DFT results

The C–H complex (C(Al)–Hᵢ) in alpha-Al₂O₃ (charge +1, spin 1/2, about C1 symmetry, nucleus: Al with 6 O at 1.82 to 2.22 Å, 3.23 Å from the atom with the most spin) was studied in HSE06 (remark: this charge is never the stable one; the isotropic part lacks core polarization), where its smallest-magnitude principal value of the ²⁷Al hyperfine tensor equals 11.1 MHz, its intermediate-magnitude principal component of A(²⁷Al) equals 11.2 MHz and its principal ²⁷Al hyperfine coupling of largest magnitude equals 15.0 MHz.